| Crystal | System | Method | Remark | Relative energy with respect to the polar structure [meV per 5-atom cell] |
|---|---|---|---|---|
| AlGaSeTe2 monolayer of the α-In2Se3 structure type, stacked Te-Al-Se-Ga-Te upward from the bottom | polar AbBaC form on its own relaxed cell, reference the polar form with the fourfold metal on the bottom side | PBEsol | not checked against measurements; the gap closes away from the polar form, so it's sensitive to the k-mesh; the polar form is unstable | 12.66 |
| α-In2Se3-type monolayer Al2SSe2 (Se-Al-S-Al-Se, bottom to top) | in a form with sixfold metals and the middle anion off-centre, on its own relaxed lattice | r²SCAN | not checked against measurements | 208.66 |